| formula | symmetry | system | theory | maximum dynamically screened moment of a d shell in the paramagnetic state [Bohr magnetons] | maximum instantaneous local moment of a d shell [Bohr magnetons] |
|---|---|---|---|---|---|
| CrAlF6 | R-3 | - | PBEsol+DMFT | 2.945 | 3.025 |
| Fe3Co3Ni2 | Fmmm | - | PBEsol+DMFT | 1.986 | 2.452 |
| Mg2RhAl3 | R-3m | Ir_Rh, 25% Ir | PBEsol+DMFT | 0.000 | 1.045 |
| HfFeGe(001) surface | P4/nmm | 6.2 Å film | PBEsol+DMFT | 0.103 | 1.687 |